Simulation summary

Compound & System & Theory & Remark & Binding energy (positive if bound) relative to 2 separate atoms of interstitial F 6.3 Å into the β-Ga2O3 (Fermi level at the VBM of β-Ga2O3) [eV] & Binding energy (positive if bound) relative to 2 separate atoms of interstitial F 6.3 Å into the β-Ga2O3 (Fermi level at mid-gap of β-Ga2O3) [eV] & Binding energy (positive if bound) relative to 2 separate atoms of interstitial F 6.3 Å into the β-Ga2O3 (Fermi level at the CBM of β-Ga2O3) [eV] \\
\hline
near-interface O vacancy complexed with 2 F atoms at a-SiO2/β-Ga2O3(-201) & 1.0 Å from interface 1 on the β-Ga2O3 side & hybrid DFT (HSE06) & one site in one model; not checked against measurements & 5.83 & 5.83 & 2.34 \\